First-principles data

compound & symmetry & theory & hole effective mass (harmonic mean over directions) [m₀] \\
\hline
ScTaO4 & Cmmm & r²SCAN & 2.081 \\